Simulation summary

formula	space group	case	theory	remark	result
In8AgCa2	P4/mmm	neutral calcium vacancy defect, supercell of 33 atoms	DFT (r2SCAN)	-	density of states N(E) averaged over approximately EF ± 0.4 eV 0.407 states/eV per atom
OsSr2H6(110) surface	Fm-3m	slab thickness = 5.3 Å	PET-OMAD-S (machine-learned potential)	-	specific surface energy 0.62 J/m^2
La4Sn2O	I4/mmm	-	MACE-MPA-0 (machine-learned potential)	-	C44 20.24 GPa; ν_VRH 0.283; longitudinal sound velocity vl (polycrystalline) 3.671 km/s; transverse elastic wave velocity in the polycrystal 2.019 km/s; ΘD (elastic) 216.3 K
Ga2Ta3Zr(110) surface	Fmm2	slab thickness = 6.7 Å	hybrid DFT (HSE06)	-	density of states N(E) averaged over approximately EF ± 0.2 eV 0.613 states/eV per atom
Zn4PdAg3Ba2	C222	-	DFT (r2SCAN)	-	ΘD (elastic) 170.3 K
AuPd5(010) surface	C2/m	slab thickness = 8.3 Å	optB88-vdW	-	E_vac − EF 4.92 eV
BiIn3Te4	I4/mmm	-	SG4	-	density of states N(E) averaged over approximately EF ± 0.4 eV 0.477 states/eV per atom
double perovskite ScBa2SbO6	-	phosphorus on the oxygen site, 1 out of 24	DFT-PBEsol	-	substitution energy E_sub 7.58 eV
InAg2MgBa	I-4m2	-	r²SCAN+SOC	-	density of states N(E) averaged over approximately EF ± 0.4 eV 0.550 states/eV per atom
InLaMgSr(110) surface	P4mm	slab thickness = 13.9 Å	hybrid DFT (HSE06)	doubtful: it includes the strain energy of another functional's geometry	specific surface energy 0.65 J/m^2
Sn3InLa3(100) surface	C2/m	slab thickness = 11.4 Å	DFT (r2SCAN)	-	density of states N(E) averaged over approximately EF ± 0.2 eV 0.748 states/eV per atom
Sn3TiS2Se6	P3m1	scandium on the titanium site, 1 out of 4	rVV10	doubtful	substitution energy E_sub -1.07 eV
AgAu4Mn(101) surface	P4/mmm	slab thickness = 9.4 Å	hybrid DFT (HSE06)	not the ground state	magnetic moment 0.78 μB/atom
Sc5Si3	P63/mcm	zirconium on the scandium site (8-fold site), 1 out of 30	PET-MAD-S 1.6 (machine-learned potential)	-	substitution energy E_sub 0.13 eV
Mo4V(001) surface	C2/m	slab thickness = 8.0 Å	r²SCAN+SOC	-	specific surface energy 3.39 J/m^2
Cd3HgSe4	Amm2	-	DFT (r2SCAN)	-	atomic volume 29.1 Å^3/atom